Computed values

HSEsol run on tetragonal Be7HgSb16Sn8 in I-4, #82 finished: formation energy = -0.03 eV/atom
DFT-r2SCAN run on trigonal Ba3N2O12Si6 in P-3, #147 finished: formation energy = -2.93 eV/atom
r2SCAN+rVV10 run on orthorhombic ErRbSe3Zn in Cmcm, #63 finished: formation energy = -1.64 eV/atom
r2SCANh run on Mg7CdAl16Ge8N32 in I-42m finished: formation energy = -1.12 eV/atom
r2SCANh run on monoclinic Ca7Nb16O32Sn in Cm, #8 finished: formation energy = -2.84 eV/atom
DFT-r2SCAN run on monoclinic K2HfF6 (potassium hexafluorohafnate) in C2/c, #15 finished: formation energy = -3.71 eV/atom
r2SCAN+rVV10 run on hexagonal HgRb6S4 in P6_3mc, #186 finished: formation energy = -1.16 eV/atom
DFT-r2SCAN run on monoclinic N2Ti5 in C2/c, #15 finished: formation energy = -1.23 eV/atom
r2SCAN+rVV10 run on Ag2BeGeSe4 in I-42m finished: formation energy = -0.34 eV/atom
DFT-HSE06 run on Ba(IO3)2 in C2/c finished: formation energy = -1.00 eV/atom [experiment: formation enthalpy = -997.5 kJ/mol (298 K)]
DFT-r2SCAN run on cubic Rh31Sb in Pm-3m, #221 finished: formation energy = -0.01 eV/atom
DFT-r2SCAN run on tetragonal Hf3Pd5 in P4/mmm, #123 finished: formation energy = -0.80 eV/atom
r2SCAN+rVV10 run on rhombohedral La4Mg3Sn in R-3m, #166 finished: formation energy = -0.32 eV/atom
DFT-r2SCAN run on MoCoB in Pnma finished: formation energy = -0.38 eV/atom
r2SCAN+U run on orthorhombic Ca4Mn3O10 in Pbca, #61 finished: formation energy = -2.64 eV/atom
r2SCAN+rVV10 run on Rb in Fm-3m finished: formation energy = 0.00 eV/atom
DFT-r2SCAN run on Ta18PtGe11 in C2 finished: formation energy = -0.36 eV/atom
DFT-r2SCAN run on Ca16Al24Cr3TaO64 in I-4 finished: formation energy = -3.13 eV/atom
r2SCAN+rVV10 run on CaAs2O6 in P-31m finished: formation energy = -2.00 eV/atom
DFT-r2SCAN run on triclinic B7CuF32Ga8 in P1, #1 finished: formation energy = -2.52 eV/atom
r2SCAN+rVV10 run on defect chalcopyrite zinc aluminum telluride finished: formation energy = -0.55 eV/atom
r2SCAN+rVV10 run on rhombohedral CsAsF6 (cesium hexafluoroarsenate) in R-3, #148 finished: formation energy = -2.71 eV/atom
DFT-r2SCAN run on tetragonal As32Be16Ge8MoSn7 in P-4, #81 finished: formation energy = -0.21 eV/atom
r2SCAN+rVV10 run on cubic Au7Rh in Fm-3m, #225 finished: formation energy = 0.07 eV/atom